Computed values

Q: What does PBEsol give for ordered ZnS$_{0.8}$Se$_{0.2}$ [R3m, #160] (+0.5% uniaxial deformation along [1$\bar{1}$00])?
A: The average volume per atom is 20 Å3/atom.

Task: estimate the PBEsol result for a sheet of TaMoS4 (-0.5% uniaxial strain in its plane, at right angles to a shortest lattice vector).
Answer: N(E) within ~0.2 eV of E$_F$ 0.449 states/eV per atom, strain energy per atom 0.332 meV atom⁻¹ and uniaxial stress (tension positive) -0.575 N/m

Q: What does PBE give for ordered Al$_{0.25}$Ga$_{0.75}$P [P$\bar{4}$3m, #215] (+1.2% equibiaxial strain in (001))?
A: The hole effective mass m$_h$* harmonically averaged over directions is 0.227 m_e, the strain energy per atom is 2.405 meV atom⁻¹ and the average of the two in-plane principal stresses (tension taken as positive) is 1.519 GPa.

Q: What does MACE-MPA-0 (machine-learned potential) give for TaNO [C2/m]?
A: The formation enthalpy is -2.0 eV/atom.